Simulation summary

## RhSi (No. 62), indium diffusing by the vacancy mechanism, Si-site species + V_Si pair, cell setting with b < a < c
DFT-r2SCAN results
q$_{Bader}$(In) at the transition state: 0.64 e
μ(In) at the transition state: 0 Bohr magnetons
relaxation volume at the saddle point: 7.6 Å3
minimum In-Si distance at the transition state: 2.48 angstrom
minimum In-Rh distance at the transition state: 2.50 angstrom

## zinc-blende InP (F-43m), C on P's site next to Se on P's site, charge 0, atom: In with 1 C at 2.20 Å, 2 P at 2.58 Å and 1 Se at 2.80 Å, 2.2 Å from the defect
DFT-r2SCAN results
net Bader charge on In in the ground state: 0.91 e
change in In Bader charge relative to the perfect crystal: 0.09 e

## single interstitial In atom in a-Ru$_{37}$Ta$_{37}$N$_{26}$, relaxed from the largest voids, site-averaged
DFT-r2SCAN results
remark: a learned potential made the glass
In Bader charge at the local minimum: 0.17 e
Bader volume of In at rest: 18.3 Å3
magnetic moment on In at its relaxed site: 0 Bohr magnetons
first-neighbour distance of the In atom at its local energy minimum: 2.53 angstrom

## TiN(111), with a full layer of O in the places of the next N, and H on one O in three, In atom (in C2H6In; bonded to 2 C, and to 2 O of the surface) of the adsorbed product of the step O-H* + InMe3 → O-InMe2* + CH4, coverage 1.08 per nm²
r2SCAN on r2SCAN+rVV10 geometries results
remark: an idealized termination; the product may have lower forms
In Bader charge (ground state): 1.41 e
net Bader charge of the core-ionized indium atom, core-hole charge included: 1.69 e
Bader electrons gained by the adsorbate upon core-hole creation (overestimates the charge transfer): 0.57